Simulation summary

DFT-r2SCAN gives a Rh-on-Pt substitution (RhPt) in PtNi3CuAl3 [P4mm, #99] (sublattice concentration 1/4) a N(E) within ~0.4 eV of E_F of 0.422 states/eV per atom.
DFT-HSE06 gives Fe11Si5 [Pm-3m, #221] a N(E) within ~0.4 eV of E_F of 0.431 states/eV per atom, a spin polarization near the Fermi level of -38.83 % and a maximum atom-resolved spin moment of 2.941 Bohr magnetons.
optPBE-vdW gives a neutral vacancy on the Pt sublattice (VPt) (next to 4 Ag and 8 Pt) in HfPt6Ag [P4/mmm, #123] (supercell of 32 atoms) a N(E) within ~0.4 eV of E_F of 0.792 states/eV per atom.
r2SCAN+SOC gives Hf substituting for Ca in CaY2InN [P4/mmm] (16.7% Hf) a N(E) within ~0.4 eV of E_F of 0.267 states/eV per atom.
DFT-PBEsol gives SrNi3Al2 [P6/mmm] a N(E) within ~0.4 eV of E_F of 0.449 states/eV per atom.
DFT-PBEsol gives a free-standing 2D crystal of V3S2 a N(E) within ~0.4 eV of E_F of 0.755 states/eV per atom.
DFT-PBEsol gives a neutral vacancy on the Ag sublattice (VAg) (site 3 of 3) in ordered BaAg2Sb0.5As1.5 [P-4m2, #115] (supercell of 30 atoms) a N(E) within ~0.4 eV of E_F of 0.368 states/eV per atom.
MS0 predicts that Ag2La4HgSn [Pmmm, #47] has a N(E) within ~0.4 eV of E_F of 0.883 states/eV per atom.
DFT-r2SCAN predicts that a neutral vacancy on the Cu sublattice (VCu) (site 2 of 2) in La2Cu3Ge [Fmmm, #69] (supercell of 36 atoms) has a N(E) within ~0.4 eV of E_F of 0.630 states/eV per atom.
HSEsol predicts that a Cu-on-Ru substitution (CuRu) in MgLaRu2Ge2 [P4mm, #99] (sublattice concentration 1/8) has a N(E) within ~0.4 eV of E_F of 0.400 states/eV per atom.
vdW-DF-C09 gives W substituting for V in VIr6Rh [P4/mmm] (1 in 4) a N(E) within ~0.4 eV of E_F of 0.936 states/eV per atom.
DFT-PBEsol predicts that a neutral vacancy on the Te sublattice (VTe) (next to 2 Cd, 2 Pb and 2 Sn) in Pb3CdSn2Te6 [Pm, #6] (supercell of 24 atoms) has a N(E) within ~0.4 eV of E_F of 0.209 states/eV per atom.